Calculated properties

According to r²SCAN, AlAsTe (space group Pca21) (at 300 K) has a frequency below which heat is carried (50%) of 64 cm-1 and a frequency below which heat is carried (90%) of 100 cm-1.
At the r²SCAN+rVV10 level, BaSrAs4 (barium strontium arsenide) (space group Pm, #6) (at 600 K) shows a frequency below which heat is carried (50%) of 43 cm-1 and a frequency below which heat is carried (90%) of 101 cm-1.
At the r²SCAN+U level, Ba3CoRu2O9 (barium cobalt ruthenium oxide) (space group P-3m1, #164) (at 300 K) shows a frequency below which heat is carried (50%) of 66 cm-1 and a frequency below which heat is carried (90%) of 191 cm-1.
According to r²SCAN+rVV10, AgGa2AsSe2 (space group I-4m2, #119) (at 300 K) has a frequency below which heat is carried (50%) of 56 cm-1 and a frequency below which heat is carried (90%) of 148 cm-1.